DFT results

| Crystal | Case | Theory | Remark | Optical effective mass of the holes [m_e] | Unscreened plasma energy [eV] |
|---|---|---|---|---|---|
| AlAs (F-43m) with a substitutional carbon concentration of 1.4×10²¹ cm⁻³ (6.25% of the arsenic sublattice) | periodic dopants in the neutral charge state, lattice vectors of the r2SCAN-relaxed undoped host, spin-orbit effects omitted | r2SCAN meta-GGA | the same calculation in HSE06 missed its lab check | 0.583 | 1.80 |